Simulation summary

| Crystal | Symmetry | Theory | Remark | Energy of mixing from Sc2SiTe and Sc2SnTe in the R-3m structure [meV/atom] |
|---|---|---|---|---|
| Sn$_{2}$Sc$_{6}$SiTe$_{3}$ | #12 | rev-vdW-DF2 | doubtful: it includes the strain energy of another functional's geometry | 6.801 |